- IrOF (No. 31): DFT (r2SCAN) magnetic moment per atom 0.00 μB per atom
- Ba2Fe4Cr2O11 (C2): r2SCAN+U magnetic moment per atom 0.00 μB per atom